{"formula": "monoclinic calcium zirconium vanadium oxide (Ca7Zr4VO16)", "sg": "Cm", "xc": "DFT-r2SCAN", "calculated density [g/cm^3]": 4.35, "E_hull (compound itself excluded from the hull) [meV atom⁻¹]": 52, "cohesive energy Ec [eV/atom]": 6.49}
{"formula": "trigonal silver manganese fluoride (Ag2MnF6)", "sg": "P-3m1", "xc": "DFT-r2SCAN", "calculated density [g/cm^3]": 5.80, "cohesive energy Ec [eV/atom]": 3.65}
{"formula": "monoclinic barium vanadium oxide (Ba2V3O9)", "sg": "P2_1", "xc": "r²SCAN+U", "calculated density [g/cm^3]": 4.54, "E_hull (compound itself excluded from the hull) [meV atom⁻¹]": -1}
{"formula": "rhombohedral iron cobalt silicide (Fe6CoSi)", "sg": "R-3m", "xc": "DFT-r2SCAN", "calculated density [g/cm^3]": 7.64, "E_hull (compound itself excluded from the hull) [meV atom⁻¹]": 22, "cohesive energy Ec [eV/atom]": 4.83, "total DOS at the Fermi energy [per eV per atom]": 0.48}
{"formula": "Na2SnSe3", "sg": "P21/c", "xc": "r²SCAN+rVV10", "calculated density [g/cm^3]": 4.07, "E_hull (compound itself excluded from the hull) [meV atom⁻¹]": 28, "cohesive energy Ec [eV/atom]": 3.23, "measured": "Na2SnSe3 (monoclinic): density 3.92 g/cm³ (experimental density)"}
{"formula": "monoclinic yttrium tantalum fluoride (Y11TaF36)", "sg": "C2", "xc": "DFT-r2SCAN", "calculated density [g/cm^3]": 5.56, "E_hull (compound itself excluded from the hull) [meV atom⁻¹]": 82, "cohesive energy Ec [eV/atom]": 6.06}
{"formula": "monoclinic InSbS2", "sg": "P2_1/m", "xc": "r²SCAN+rVV10", "calculated density [g/cm^3]": 4.85, "E_hull (compound itself excluded from the hull) [meV atom⁻¹]": 32, "cohesive energy Ec [eV/atom]": 3.42}
{"formula": "monoclinic Zn2Ge2As3P", "sg": "C2", "xc": "DFT-r2SCAN", "calculated density [g/cm^3]": 5.06, "E_hull (compound itself excluded from the hull) [meV atom⁻¹]": 3, "cohesive energy Ec [eV/atom]": 3.08}
{"formula": "orthorhombic LaSbS3", "sg": "Pnma", "xc": "DFT-r2SCAN", "calculated density [g/cm^3]": 4.99, "E_hull (compound itself excluded from the hull) [meV atom⁻¹]": 41, "cohesive energy Ec [eV/atom]": 4.44}
{"formula": "tetragonal intermetallic Fe4Ni", "sg": "I4/m", "xc": "DFT-r2SCAN", "calculated density [g/cm^3]": 8.07, "E_hull (compound itself excluded from the hull) [meV atom⁻¹]": 11, "cohesive energy Ec [eV/atom]": 4.71, "total DOS at the Fermi energy [per eV per atom]": 0.62}
{"formula": "Hf3SiO8", "sg": "P-43m", "xc": "DFT-r2SCAN", "calculated density [g/cm^3]": 9.20, "E_hull (compound itself excluded from the hull) [meV atom⁻¹]": 69, "cohesive energy Ec [eV/atom]": 7.43}
{"formula": "monoclinic zinc zirconium niobium oxide (ZnZrNb2O8)", "sg": "C2/c", "xc": "DFT-r2SCAN", "calculated density [g/cm^3]": 5.80, "E_hull (compound itself excluded from the hull) [meV atom⁻¹]": 5, "cohesive energy Ec [eV/atom]": 6.48}
{"formula": "tetragonal strontium ruthenium gallium carbide (SrRu2Ga2C)", "sg": "P4/mmm", "xc": "DFT-r2SCAN", "calculated density [g/cm^3]": 7.56, "E_hull (compound itself excluded from the hull) [meV atom⁻¹]": -23, "cohesive energy Ec [eV/atom]": 4.97, "total DOS at the Fermi energy [per eV per atom]": 0.23}
{"formula": "cubic intermetallic PrSn3", "sg": "Pm-3m", "xc": "DFT (LDA)", "calculated density [g/cm^3]": 8.06, "E_hull (compound itself excluded from the hull) [meV atom⁻¹]": -4, "total DOS at the Fermi energy [per eV per atom]": 0.63}
{"formula": "monoclinic Ta2As4O15", "sg": "P2_1", "xc": "DFT-r2SCAN", "calculated density [g/cm^3]": 4.65, "E_hull (compound itself excluded from the hull) [meV atom⁻¹]": 106, "cohesive energy Ec [eV/atom]": 5.11}
{"formula": "Sc2Ni2Ge3", "sg": "Cmcm", "xc": "DFT-r2SCAN", "calculated density [g/cm^3]": 6.42, "E_hull (compound itself excluded from the hull) [meV atom⁻¹]": 16, "cohesive energy Ec [eV/atom]": 4.86, "total DOS at the Fermi energy [per eV per atom]": 0.45}
{"formula": "hexagonal intermetallic YRu2", "sg": "P6_3/mmc", "xc": "DFT-r2SCAN", "calculated density [g/cm^3]": 9.14, "E_hull (compound itself excluded from the hull) [meV atom⁻¹]": -123, "cohesive energy Ec [eV/atom]": 5.89}
{"formula": "orthorhombic perovskite CaZrS3", "xc": "r²SCAN+rVV10", "calculated density [g/cm^3]": 3.44, "E_hull (compound itself excluded from the hull) [meV atom⁻¹]": 18, "cohesive energy Ec [eV/atom]": 5.53}
{"formula": "Ca8Mg8GeO4(AsO4)7F8", "sg": "C2", "xc": "r²SCANh", "calculated density [g/cm^3]": 3.80, "E_hull (compound itself excluded from the hull) [meV atom⁻¹]": 26}
{"formula": "hexagonal intermetallic Zr6FeGa2", "sg": "P-62m", "xc": "DFT-r2SCAN", "calculated density [g/cm^3]": 6.88, "E_hull (compound itself excluded from the hull) [meV atom⁻¹]": 40, "cohesive energy Ec [eV/atom]": 5.29, "total DOS at the Fermi energy [per eV per atom]": 0.94}
{"formula": "GeSe", "sg": "Cmcm", "xc": "r²SCAN+D4", "calculated density [g/cm^3]": 4.74, "E_hull (compound itself excluded from the hull) [meV atom⁻¹]": 21, "total DOS at the Fermi energy [per eV per atom]": 0.07, "measured": "GeSe (Pnma): density 5.6 g/cm³"}
{"formula": "rhombohedral LiNbO3", "sg": "R3c", "xc": "r²SCAN+rVV10", "calculated density [g/cm^3]": 4.70, "E_hull (compound itself excluded from the hull) [meV atom⁻¹]": -27, "cohesive energy Ec [eV/atom]": 6.21, "measured": "density 4644 kg/m³ (single crystal, 277 K)"}
{"formula": "Heusler CuAuZn2", "xc": "DFT-r2SCAN", "calculated density [g/cm^3]": 11.48, "E_hull (compound itself excluded from the hull) [meV atom⁻¹]": 15, "cohesive energy Ec [eV/atom]": 2.70, "total DOS at the Fermi energy [per eV per atom]": 0.23}
{"formula": "orthorhombic intermetallic SrMg2Ag", "sg": "Cmcm", "xc": "DFT-r2SCAN", "calculated density [g/cm^3]": 3.74, "E_hull (compound itself excluded from the hull) [meV atom⁻¹]": -5, "total DOS at the Fermi energy [per eV per atom]": 0.52}